compound & symmetry & case & theory & result \\
\hline
tungsten diboride(11-20) slab & R-3m, #166 & 7.5 Å film & HSE06 & work function 4.93 eV \\
Mg5HfAg4 & P4/mmm & - & r²SCAN & density of states within about 0.2 eV of the Fermi level 0.444 states/eV per atom \\
Ti4TaN4 & I4/m & (100) surface, 6.6 Å film & r²SCAN & density of states within about 0.2 eV of the Fermi level 0.479 states/eV per atom \\
Sr4Mg3Ag & - & film with its surfaces parallel to the (110) planes, about 11 Å thick (on the ordered crystal's own axes), with Ba for the outermost Sr & PBEsol & density of states within about 0.2 eV of the Fermi level 1.020 states/eV per atom \\
ScPdNiGa & F-43m, #216 & - & r²SCAN & lattice constant a 6.179 Å; density 7.878 g/cm³; mean distance to the nearest neighbour 2.676 Å; shortest distance between two atoms 2.676 Å \\
CaZnO2 & Pnma, #62 & Ag dopant on a Ca site, 1 in 8 & r2SCAN+rVV10 & net spin moment of the cell 1 μB; largest spin moment on one atom 0.361 μB \\
Cu2Ni3Ge2 & R-3m & neutral C interstitial, 28-atom cell & SOGGA & density of states within about 0.4 eV of the Fermi level 0.439 states/eV per atom \\
Rh5Al(110) slab & P4/mmm, #123 & 7.7 Å film & PBEsol & theoretical band gap 0.00 eV \\